Within DFT-PBEsol, the band of the rock of CH3 bonded to C (mixed with the C-C stretch of CH3 bonded to C; rock of CH3 bonded to N; the 2nd highest in wavenumber of 4 such; 4 modes per cell) at the reacting site after the step Si-H* + Hf(NEtMe)4 → Si-Hf(NEtMe)3* + HNEtMe on Si(100)-(2×1)-H phase with all dimers doubly occupied as H–Si–Si–H (1.2 nm² cell) (remark: not checked against measurements; the product may have lower forms; rough, from few k-points) is found to have an absolute IR intensity A per cell (E ∥ surface, both directions summed) of 7.0 km/mol.